Calculated properties

ordered MgS<sub>0.5</sub>Se<sub>0.5</sub>(11-20) (space group P3m1), film thickness 10.3 Å; GGA-PBE; electron affinity: 3.3 eV
NbYO<sub>4</sub>(001) (space group P2/c), film thickness 7.9 Å; GGA-PBEsol; electron affinity: 3.6 eV
SnBeP<sub>2</sub>, (110) slab, film thickness ~10 Å, plane indexed on the ordered lattice; r²SCAN; electron affinity: 4.7 eV
B1 PbSe(001), film thickness 12.2 Å; GGA-PBEsol; electron affinity: 3.6 eV [expt.: PbSe (Fm-3m): electron affinity = 4.2 eV]
alpha-GeTe(11-20), film thickness 8.4 Å; GGA-PBEsol; electron affinity: 4.1 eV [expt.: GeTe (R3m): electron affinity = 4.2 eV (2e+20 carriers per cm³, from Al-Al2O3-GeTe junction, tunnelling)]
BiSb<sub>3</sub>Te<sub>6</sub>, two-dimensional structure; GGA-PBEsol; electron affinity: 4.3 eV
ordered Ge<sub>0.5</sub>Si<sub>0.5</sub>O<sub>2</sub>(100) (space group P-42<sub>1</sub>m), film thickness 8.7 Å; GGA-PBEsol; electron affinity: 5.6 eV
AlN (space group F-43m), (110) surface, 15.5 Å film; BLYP; electron affinity: 2.3 eV [expt.: AlN (P63mc): electron affinity = 1.9 eV]
ZnTa2O6 (space group C2), (001) surface, 5.8 Å film; GGA-PBEsol; electron affinity: 2.1 eV
orthorhombic ZnGeN<sub>2</sub>(100) (space group Pna2<sub>1</sub>), film thickness 13.8 Å; GGA-PBE; electron affinity: 4.5 eV
zinc-blende GaP(110) (space group F-43m), film thickness 15.4 Å; HSE; electron affinity: 4.0 eV [expt.: electron affinity = 3.45 eV (single crystal, (110) face, cleaved surface, approximate preliminary value, photoemission)]
ZnBeSTe(010) (space group Cm), film thickness 5.8 Å; LDA; electron affinity: 4.1 eV
BiNbLi<sub>2</sub>O<sub>6</sub>(11-20) (space group R-3), film thickness 5.2 Å; vdW-DF-cx; electron affinity: 5.5 eV
In<sub>2</sub>S<sub>3</sub>, two-dimensional structure; GGA-PBE; electron affinity: 5.8 eV
ZnHgCdSe<sub>3</sub>(11-20) (space group P3m1), film thickness 8.4 Å; GGA-PBEsol; electron affinity: 4.5 eV
MgGeO<sub>2</sub>(001) (space group Pnma), film thickness 5.0 Å; LDA; electron affinity: 3.3 eV
ordered InCl<sub>0.5</sub>Br<sub>0.5</sub> (space group Amm2), two-dimensional structure, 3-layer slab; HSE06@PBE (remark: doubtful); electron affinity: 3.0 eV
YAlO<sub>3</sub>(11-20) (space group P3m1), film thickness 9.9 Å; HSE06@PBE; electron affinity: 1.5 eV
ordered In<sub>0.5</sub>Ga<sub>0.5</sub>Se, Va<sub>Ga</sub><sup>×</sup> defect in a sheet, calculated in a cell of 48 atoms; HSE03; electron affinity: 5.7 eV
ordered Cd<sub>0.5</sub>Zn<sub>0.5</sub>Se(11-20) (space group R3m), film thickness 4.2 Å; GGA-PBE; electron affinity: 3.7 eV
SnTiSrBaO<sub>6</sub>(100) (space group I-4), film thickness 5.7 Å; GGA-PBEsol; electron affinity: 2.2 eV
ordered In<sub>0.5</sub>Ga<sub>0.5</sub>Bi(11-20) (space group P3m1), film thickness 6.9 Å; GGA-PBE; electron affinity: 3.9 eV
Li2HCl (space group R-3m), (10-10) surface, 3.8 Å film; PBE+D3(BJ); electron affinity: 1.7 eV
Ge2SSe (space group Pmc21), sheet, 2 layers; r²SCAN (remark: doubtful); electron affinity: 3.4 eV
RuWO<sub>4</sub>(001) (space group P-42<sub>1</sub>m), film thickness 17.0 Å; GGA-PBEsol; electron affinity: 5.2 eV
monoclinic WNiO<sub>4</sub>(001), film thickness 7.4 Å; GGA-PBEsol; electron affinity: 6.0 eV
MgZnSe2 (space group P3m1), (11-20) surface, 4.1 Å film; GGA-PBEsol; electron affinity: 3.3 eV
Li2VO2F (space group C2/m), (110) surface, 7.9 Å film; GGA-PBEsol; electron affinity: 2.7 eV
ordered In<sub>0.5</sub>Al<sub>0.5</sub>N(100) (space group Pmn2<sub>1</sub>), film thickness 8.2 Å; LDA; electron affinity: 4.6 eV
NaCl-type RbBr(110), film thickness 9.7 Å; GGA-PBEsol; electron affinity: 1.7 eV
Pb5S3Se2 (space group Immm), (010) surface, 9.2 Å film; GGA-PBEsol; electron affinity: 3.7 eV
γ-AlLiO<sub>2</sub>(001), film thickness 7.8 Å; GGA-PBEsol; electron affinity: 2.6 eV